{"compound": "Mo3Ti", "space_group": "Immm, no. 71", "method": "GGA-PBEsol", "bulk resistivity at room temperature [μΩ cm]": 7.9}
{"compound": "ordered Cd0.5Hg0.5Se0.25S0.25Te0.5", "space_group": "Pm, no. 6", "method": "HSE", "volume [A^3/atom]": 31.3}
{"compound": "ordered AlP0.6Sb0.4", "space_group": "R3m, no. 160", "system": "-4.5% biaxial strain in the (10-10) plane, other dimensions held", "method": "HSE", "strain energy [meV per atom]": 59.20, "average in-plane stress (tensile positive) [GPa]": -9.777}
{"compound": "ordered Ba0.8Ca0.2Te", "space_group": "I4/mmm, no. 139", "system": "+1.6% biaxial strain in the (110) plane", "method": "PET-OMat-S (machine-learned potential)", "volume [A^3/atom]": 43.6}
{"compound": "Al6PSb5", "space_group": "P3m1, no. 156", "method": "HSE", "theoretical lowest direct bandgap [eV]": 0.763}
{"compound": "GaGeNi", "space_group": "P4/nmm, no. 129", "method": "r²SCAN", "bulk resistivity at room temperature [μΩ cm]": 18.2}
{"compound": "InGa3NAs3", "space_group": "Pm", "system": "+1% biaxial strain in the (010) plane", "method": "HSEsol", "theoretical band gap [eV]": 0.00}
{"compound": "ZnCdTe2", "space_group": "P-4m2", "system": "1 + 1 superlattice", "method": "HSE", "theoretical band gap [eV]": 1.75}
{"compound": "Be2CdS5Zn2", "space_group": "R3m, no. 160", "system": "at 8 GPa", "method": "GGA-PBEsol", "ε(0)": 8.3}
{"compound": "AsBCd3O3", "space_group": "P6_3/mmc, no. 194", "method": "SevenNet-l3i5 (machine-learned potential)", "stiffness matrix element C44 [GPa]": 15.38, "ν_VRH": 0.342, "longitudinal sound velocity vl (polycrystalline) [km/s]": 3.999, "polycrystalline shear wave velocity [km/s]": 1.958, "elastic-constant Debye temperature TD [K]": 261.6}
{"compound": "Cd2SeTe5Zn4", "space_group": "P3m1, no. 156", "method": "r²SCAN", "remark": "without LO-TO splitting", "maximum zone-center phonon frequency (no LO-TO splitting) [1/cm]": 219}
{"compound": "CsK2O8P2Sc", "space_group": "P-3m1, no. 164", "system": "+2.4% uniaxial strain along [11-20]", "method": "GGA-PBEsol", "min. optical phonon freq. at Γ (imag. as negative) [1/cm]": 60.82, "average electronic part of the relative permittivity": 3.071, "directionally averaged long-wavelength refractive index": 1.752}
{"compound": "CGaHfMo", "space_group": "P-3m1, no. 164", "method": "r²SCAN", "volume [A^3/atom]": 14.6}
{"compound": "AgBaS2", "space_group": "P4/mmm, no. 123", "method": "HSE", "theoretical band gap [eV]": 0.00}
{"compound": "Cl2Rb", "space_group": "I4/mmm, no. 139", "system": "on the lattice of CsCl2", "method": "HSE", "theoretical lowest direct bandgap [eV]": 3.809}
{"compound": "TaWMo2N4", "space_group": "P-3m1", "system": "at 3 GPa", "method": "r²SCAN-L", "volume [A^3/atom]": 10.2}
{"compound": "Cu2AlBSe4", "space_group": "I-4", "method": "GGA-PBEsol", "min. optical phonon freq. at Γ (imag. as negative) [1/cm]": 65.66, "average electronic part of the relative permittivity": 9.118, "directionally averaged long-wavelength refractive index": 3.020}
{"compound": "NbNiPt2", "space_group": "Pmmn, no. 59", "method": "GGA-PBEsol", "min. optical phonon freq. at Γ (imag. as negative) [1/cm]": 90.83, "electron-phonon mass enhancement parameter λ": 0.233, "mean free path of electrons at 300 K [nm]": 9.842}
{"compound": "ordered Zn0.2Hg0.8Se0.8Te0.2", "space_group": "I-4m2, no. 119", "method": "r²SCAN+SOC", "theoretical band gap [eV]": 0.00}
{"compound": "B2F8Mg", "space_group": "C2/m, no. 12", "method": "DD-RSH-CAM", "theoretical band gap [eV]": 16.12}
{"compound": "AsB2In2P3", "space_group": "Pm, no. 6", "method": "HSE", "theoretical band gap [eV]": 0.63}
{"compound": "anti-rutile NTi2", "system": "-3% biaxial strain in the (110) plane", "method": "DFT-LDA", "remark": "without LO-TO splitting", "maximum zone-center phonon frequency (no LO-TO splitting) [1/cm]": 763}
{"compound": "ordered In0.5Ga0.25Al0.25N", "space_group": "R3m, no. 160", "method": "HSE", "theoretical band gap [eV]": 1.60}
{"compound": "Nb7Ta2", "space_group": "C2/m, no. 12", "system": "-1% biaxial strain in the (100) plane", "method": "optB88-vdW", "density of states within about 0.2 eV of the Fermi energy [states/eV per atom]": 1.491}